Within r2SCAN+D3(BJ), germanium replacing arsenic (next to 3 Pd and 6 Y) in trigonal YPdAs (P31m) (1 in every 9 substituted) (remark: doubtful) is found to have a ΔE_sub of 0.88 eV. A neutral missing phosphorus atom (9-fold site) in hexagonal ZrFe₆P₄ (P6̄m2) (33-atom supercell, referenced to the pure elements) was studied in PBEsol, where its formation energy equals 5.11 eV. Co2Pd7Ni5 (P3m1) was studied in EAM (force field), where its incompressibility equals 158 GPa. The (110) facet of tetragonal La₂AsTe (P4/mmm) (15.6 Å slab) was studied in AM05, where its electron work function equals 2.72 eV. A neutral palladium-on-scandium antisite defect (8-fold site) in rhombohedral Sc₄Pd₂CuGa (R3̄m) (32-atom supercell, referenced to the pure elements) was studied in HSE06 (remark: doubtful: it includes the strain energy of another functional's geometry), where its formation energy equals 0.29 eV. A two-dimensional structure of tetragonal YBiO₂I₂ (P4mm) (1 monolayer) was studied in r2SCAN+D3(BJ) (remark: doubtful), where its electron affinity equals 4.18 eV. Within DD-r2SCANH+SOC, triclinic MgPb₃Sn₂Te₆ (P1̄) is found to have a calculated largest energy gap near the Fermi level of 0.347 eV and a calculated electronic gap between occupied and empty levels of 0.347 eV. Within HISS, monoclinic Pt₂AlIn₂ (Cm) (remark: doubtful: it includes the strain energy of another functional's geometry) is found to have an E_mix (ref. Pt₂In₃ and Pt₂Al₃, both P3̄m1) of 85.16 meV per atom. The (001) surface of FeZn2 (Cmcm) (12.6 Å film) was studied in PBEsol+DMFT, where its largest screened d-shell local moment in the paramagnetic phase equals 2.006 μ_B and its largest unscreened (instantaneous) d-shell local moment equals 2.408 μ_B. monoclinic TiPt₃Ag₂ (P2/m) was studied in PBEsol+DMFT, where its calculated Eg equals 0.00 eV. Ge substituting for Pd (4-fold site) in Pd2Si (P31m) (1 in 18) was studied in HSE06, where its density of states within about 0.4 eV of the Fermi energy equals 0.181 states/eV per atom. Cr substituting for Fe in FeCo3Ni (R3m) (1 in 7) was studied in r2SCAN (remark: doubtful), where its density of states within about 0.4 eV of the Fermi energy equals 0.847 states/eV per atom, its spin polarisation of the electronic states near the Fermi level equals -66.01 %, its net spin magnetic moment per cell equals 56.31 μ_B and its maximum spin magnetic moment on a single atom equals 3.030 μ_B. orthorhombic Pb₄Ti₂ZrSnO₁₂ (Fmm2) was studied in PBEsol (remark: doubtful: the cell and its end members may not have kept one structure), where its E_mix (ref. Pb₂TiSnO₆ and Pb₂TiZrO₆, both Pmm2) equals -8.396 meV per atom. Within PBEsol, a neutral K interstitial in KLiHgF6 (P312) (27-atom cell, from the pure elements) is found to have a formation energy of -5.12 eV. Within HSEsol, Cs2AgCl7 (C2/m) is found to have a calculated electronic gap between occupied and empty levels of 1.724 eV. Lead replacing bismuth in rhombohedral Pd₃AuBi₂Sb₆ (R3̄) (1 in every 8 substituted) was studied in HSE06 (remark: doubtful: it includes the strain energy of another functional's geometry), where its ΔE_sub equals 0.14 eV. A neutral missing selenium atom in monoclinic ordered PbS₀.₅Se₀.₂₅Te₀.₂₅ (Pm) (32-atom supercell, referenced to the pure elements) was studied in vdW-DF-C09 (remark: doubtful: it includes the strain energy of another functional's geometry), where its formation energy equals 2.60 eV. The (100) facet of tetragonal WV₂O₆ (P4₂/mnm) (4.6 Å slab) was studied in HSE06, where its ionization potential (IP) equals 6.77 eV. A (100) surface slab of Co₂PtSi₂ (~13 Å thick, indexed on the ordered crystal's axes) was studied in HSE06, where its electron work function equals 4.70 eV. Within mBEEF, tantalum replacing zirconium in tetragonal ZrPd₅As (P4/mmm) (1 in every 4 substituted) is found to have a density of states within about 0.4 eV of the Fermi energy of 0.418 states/eV per atom. Fe substituting for Au in Sr2CoAuN (P4/mmm) (1 in 6) was studied in BEEF-vdW, where its density of states within about 0.4 eV of the Fermi energy equals 0.538 states/eV per atom, its spin polarisation of the electronic states near the Fermi level equals -11.00 %, its net spin magnetic moment per cell equals 2.824 μ_B and its maximum spin magnetic moment on a single atom equals 2.877 μ_B. The (101) surface of Cu2ZnCl4 (I-42m) (4.7 Å film) was studied in r2SCAN, where its electron affinity equals 3.18 eV. Within r2SCAN, CsIF6 (R-3) is found to have an atomic volume of 18.9 Å^3/atom. The (100) facet of monoclinic Pd₃Au₈ (C2/m) (8.6 Å slab) was studied in EAM (force field), where its E_surf equals 1.27 J/m2.